Simulation summary

| Formula | Functional | Remark | Threshold shift [V] | Added thickness [Å] | Energy per cation from its crystalline oxide [eV] |
|---|---|---|---|---|---|
| amorphous SiO2/largely crystalline HfO2 with an oxide layer of 50% Tb and 50% Zr | r²SCAN | a learned potential made the glass | -0.348 | 2.599 | 0.112 |